Q: What does r2SCAN+rVV10 give for the etch step (*O)2SiF(OH) + HF(g) + H2O(g) → (*O)SiF2(OH) + *OH + H2O(g) (HF breaking the Si-O back bond, with H2O as the proton's relay) on α-quartz SiO₂(0001) with 9.7 geminal OH groups per nm² (lateral cell area of 1.44 nm²) (remark: the saddle covers only a later part of the step)?
A: The Bader charge of the reacting Si atom at the transition state is 3.36 e and the Bader charge of the reacting F atom at the transition state is -0.88 e.

Q: What does LAK on r2SCAN geometries give for an O atom (bonded to 1 In, 1 Ga and 1 Zn; to 2 In, 1 Ga and 1 Zn without the defect; 2.94 Å from the defect) at an O vacancy (charge +2; the missing O was bonded to 2 In and 2 Zn; nearest metals In at 2.0 Å, Zn at 2.2 Å, Zn at 2.3 Å, Ga at 3.4 Å and Ga at 3.8 Å) in amorphous InGaZnO4 of low density (5.24 g/cm³) (remark: such values missed their lab check; a learned potential made the glass; includes a lasting rearrangement of the glass; the sign means little, as η is near 1)?
A: The quadrupole coupling C_Q of ¹⁷O is -2.21 MHz.

Q: What does rev-vdW-DF2 give for the reaction Ru(chd)* → Ru* + chd* on Ru(0001) (chd: 1,3-cyclohexadiene)?
A: The Ru-C distance in the transition state (breaking bond) is 2.42 Å, the magnitude of the transition state's imaginary frequency (rigid slab) is 134 cm-1, the net Bader charge on the adsorbate in the transition state is -0.36 e and the zero-point correction to the forward barrier is -0.14 eV.

Q: What does binary-encounter-Bethe (BEB) theory on Hartree-Fock orbitals with an ωB97M-V threshold give for gaseous ICN (name: cyanogen iodide) (remark: not checked against measurements)?
A: The total electron-impact ionization cross section at 12 eV is 0.349 Å², the total electron-impact ionization cross section at 15 eV is 1.26 Å², the total electron-impact ionization cross section at 20 eV is 3.08 Å², the total electron-impact ionization cross section at 30 eV is 5.46 Å², the total electron-impact ionization cross section at 50 eV is 7.26 Å² and the total electron-impact ionization cross section at 70 eV is 7.55 Å².

Task: estimate the HSE06 on r2SCAN geometries result for an O atom (bonded to 3 In and 1 Ga; 3.78 Å from the defect) at an O vacancy (charge 0; the missing O was bonded to 3 In and 1 Zn; nearest metals Zn at 1.8 Å, In at 1.9 Å, In at 2.1 Å, In at 2.2 Å and In at 3.6 Å) in amorphous multicomponent oxide with In, Ga and Zn cations in a mole ratio of 2:1:1 (remark: such values missed their lab check; a learned potential made the glass; includes a lasting rearrangement of the glass; the sign means little, as η is near 1).
Answer: quadrupole coupling C_Q of ¹⁷O 2.15 MHz

Q: What does r2SCAN+rVV10 give for HF on the hydroxylated (1̄11) facet of monoclinic-phase ZrO₂ bearing 4.5 bridging OH nm⁻² (molecular adsorption, coverage 0.75 nm⁻²) (remark: at best metastable, as a reacted form is lower in r2SCAN+rVV10)?
A: The net Bader charge on the adsorbate is -0.07 e and the vacuum level shift on adsorption is -0.03 eV.

Q: What does transition-state theory on HSE06-D3(BJ)//r2SCAN+rVV10 give for the reaction N-H* + SiMe2Cl2 → N-SiMe2Cl* + HCl (SiMe2Cl2 = dichlorodimethylsilane) on amorphous Si₃N₄, surface groups: 4.3 NH₂/nm² + 4.3 NH/nm² (at a gas pressure of 10 Pa, in a 1.16 nm² simulation cell) (remark: r2SCAN+rVV10 missed its lab check on sticking probabilities; its edge-sharing tetrahedra may be unusually reactive; one patch of a glass that a learned potential made; the slab has a lower form)?
A: The Arrhenius activation energy of the reaction from the adsorbed state (250 °C) is 0.66 eV, the log10 of the rate constant of the reaction from the adsorbed state in s⁻¹ (250 °C) is 6.1 and the log10 of the reaction probability per collision (250 °C) is -4.9.

Task: estimate the r2SCAN+rVV10//rev-vdW-DF2 result for the splitting of surface-bound SiH₃Cl into surface-bound SiH₂Cl and one hydrogen adatom on the silicon/titanium-terminated (131) face of C54 TiSi₂ (a-axis shortest, c-axis longest) (remark: the same calculation in rev-vdW-DF2 missed its lab check; it probably has a faster way to split).
Answer: activation barrier from the adsorbed reactant 0.01 eV and energy of the transition state relative to the gas-phase reactant -1.60 eV

Q: What does PBE0-D3(BJ)//ωB97X-D3(BJ) give for gaseous MoMeF3 (name: trifluoro(methyl)molybdenum) (remark: not checked against measurements)?
A: The vertical ionization energy is 9.16 eV, the adiabatic ionization energy is 8.73 eV, the vertical electron affinity is 0.18 eV, the adiabatic electron affinity is 1.24 eV and the anion vertical detachment energy is 2.32 eV.

Task: estimate the PBE0-D3(BJ)//ωB97X-D3(BJ) result for the gas-phase dissociative electron attachment e⁻ + MoF4Cl → MoF4⁻ + Cl (remark: not checked against measurements).
Answer: thermochemical threshold energy at 0 K 0.33 eV

Task: estimate the ωB97M-V/SMD//B3LYP-D4 with no outer waters result for the change from six-coordinate octahedral [GeCl₄(OH)(H₂O)]⁻ to five-coordinate trigonal bipyramidal [GeCl₄(OH)]⁻ in water (both spin singlets) (stoichiometry completed with H₂O(l)) (remark: not checked against measurements).
Answer: standard Gibbs energy change at 25 °C -21.9 kJ/mol

Q: What does r2SCAN-D4//ωB97X-D3(BJ) give for the gas-phase dissociative ionization e⁻ + Ga(OiPr)2 → Ga(OiPr)⁺ + OiPr + 2 e⁻ (remark: not checked against measurements)?
A: The thermochemical threshold energy at 0 K is 10.30 eV.

Task: estimate the rev-vdW-DF2//r2SCAN+rVV10 result for the reaction SiCl4(g) → SiCl3* + Cl* (dissociative adsorption; SiCl3 goes to the C atom and Cl to the Si atom) at an atom of a step's edge and a top atom bonded to it (bare Si and bare C) on otherwise hydrogen-covered (0001̄) face of 4H-SiC with bilayer steps (2.62 nm² slab cell) (remark: not checked against measurements).
Answer: adsorption energy before reaction (negative if bound) -0.38 eV and reaction energy (from the separated reactants to the product) -3.19 eV

Q: What does PBEsol ΔSCF on r2SCAN+rVV10 geometries give for a C atom (in CO2; bonded to 2 O, and to Ge of the surface) of reacted CO2 (inserted into a surface Ge-Si bond) on (100) surface of Si₀.₅Ge₀.₅ with each dimer capped by OH at silicon and H at germanium, the groups alternating sides along the row (surface coverage 0.82 nm⁻²) (remark: one random arrangement of the alloy; other products may be lower; less sure, as electrons probably drifted into a level that the hole pulls down)?
A: The core-level C 1s binding energy (from the vacuum level of the adsorbate-free surface, calibrated to one measured line) is 291.88 eV.

Task: estimate the rev-vdW-DF2 result for Ir_5 cluster on the clean AlN(101̄0) surface (not reacted with the substrate) (remark: the same calculation in r2SCAN+rVV10 missed its lab check; a larger cell may hold a lower, longer shape).
Answer: energy of the heaped or upright form less the flat-lying form -0.31 eV

Q: What does r²SCAN give for a Zn atom (bonded to 6 O; to 5 O without the defect; 2.66 Å from the defect) at interstitial H (charge +1; as a hydroxyl; nearest metals In at 2.5 Å, In at 2.6 Å, Zn at 2.7 Å, In at 2.8 Å and Zn at 2.8 Å) in amorphous multicomponent oxide with In, Ga and Zn cations in a mole ratio of 1:1:2 (remark: such values missed their lab check; a learned potential made the glass)?
A: The quadrupole coupling C_Q of ⁶⁷Zn is 22.5 MHz and the field-gradient asymmetry η is 0.34.

Q: What does rev-vdW-DF2 give for H diffusion from a deeper to a shallower site at Al/Ni-terminated NiAl(110) (H areal density 1.4 nm⁻², from the energetically preferred site 2.15–4.3 Å below the surface to that in the top 2.15 Å) (remark: not checked against measurements)?
A: The overall barrier (without zero-point energy) is 0.41 eV, the zero-point correction to the barrier is 0.01 eV and the rate prefactor (300 °C) is 7.5e+12 s⁻¹.

Task: estimate the LAK ΔSCF on r2SCAN geometries result for a Zn atom (neighbours O at 1.91, 1.94, 2.03 and 2.03 Å; nearest metal Zn at 2.94 Å; 4.0 Å from the defect) at an O vacancy (charge +2; the missing O was bonded to 4 In; nearest metals In at 2.1 Å, In at 2.3 Å, In at 2.6 Å, In at 2.7 Å and Zn at 3.0 Å) in amorphous In-Zn mixed oxide with a molar In-to-Zn ratio of 1:1 (remark: not checked against measurements; a learned potential made the glass; includes a lasting rearrangement of the glass; without the cell's charged background, about 0.2 eV higher per unit of positive charge).
Answer: core-level Zn 2p binding-energy shift (relative to its element's mean in the defect-free film) -0.06 eV

Task: estimate the rev-vdW-DF2 result for CH2C(O)O adsorbed on Ir(111) precovered with 9.7 O per nm² (1.03 nm² cell) (remark: this method missed its lab check on clean surfaces; the layer rearranges into a higher form than its reference, and a lower one may exist; the search may have missed a lower arrangement of the layer).
Answer: formation energy (against CH4(g), H2O(g) and H2(g)) 3.44 eV and change in adsorption energy from the clean surface (positive if weaker) 1.16 eV

Task: estimate the rev-vdW-DF2//r2SCAN+rVV10 result for the reaction [C4H9O3P]H* + RuCp2 → [C4H9O3P]Ru(C5H5)* + CpH (RuCp2 = bis(cyclopentadienyl)ruthenium) at a full inhibitor layer of butylphosphonic acid (bound by BuPO3H2 → PC4H10O3* + ½ H2; 5.6 per nm²), less one molecule per cell, on clean (100)-oriented TiN surface (lateral cell area: 1.78 nm²) (remark: not checked against measurements).
Answer: transition-state energy (relative to the separated reactants) 2.39 eV, activation barrier (from the adsorbed state) 2.94 eV, reaction energy (from the separated reactants to the adsorbed products) 2.50 eV and reaction energy (from the separated reactants to the separated products) 2.41 eV

Task: estimate the r2SCAN ΔSCF result for an O atom (neighbours Ga at 1.82 Å (which has 4 O), Zn at 1.93 Å (4 O), Zn at 1.94 Å (4 O)) in amorphous Ga-Zn oxide (Ga:Zn = 2:1) (defect-free, quenched sample 2) (remark: not checked against measurements; a learned potential made the glass).
Answer: core-level O 1s binding-energy shift (relative to its element's mean in the defect-free film) -0.27 eV

Q: What does r2SCAN+rVV10 on rescaled rev-vdW-DF2 geometries give for Al in place of one Si atom 2.5 Å below the Ni/Si-terminated NiSi(111) surface (axes b < a < c) (remark: the same calculation in rev-vdW-DF2 missed its lab check on pure metals)?
A: The substitution energy (Al taken from solid Al, Si returned to solid Si) is -0.01 eV and the segregation energy (from the like site 4.9 Å deep, negative if this site is favored) is 0.06 eV.

Q: What does r²SCAN give for polar orthorhombic (Pca21) ZrO2 with Al on 6.25% of the cation sites, Ce on 3.12% of the cation sites and compensating vacancies on 1.56% of the O sites (stress-free, one quasi-random Zr29Al2CeO63 cell, single domain, axis 1 the long one and 3 along the polarization as counted from fluorite) (remark: not checked against measurements)?
A: The piezoelectric constant e33 is -1.54 C/m², the piezoelectric constant e31 is -1.54 C/m², the piezoelectric constant e32 is -1.72 C/m², the piezoelectric constant e15 is -0.17 C/m² and the piezoelectric constant e24 is 0.86 C/m².

Task: estimate the scalar-relativistic LDA result for a neutral S atom interacting with a neutral Pt atom in vacuum (head-on impact, CM-frame energies, lowest electronic state obtained) (remark: not checked against measurements; lacks spin-orbit coupling, which matters here).
Answer: distance of closest approach (at 1 eV) 1.566 Å, distance of closest approach (at 3 eV) 1.526 Å, distance of closest approach (at 10 eV) 1.424 Å, distance of closest approach (at 30 eV) 1.265 Å and distance of closest approach (at 100 eV) 1.042 Å